Calculated properties

Within HISS, the (110) facet of TiNaCs2F6 [No. 225] (12.3 Å slab) is found to have a computed E_gap of 3.99 eV.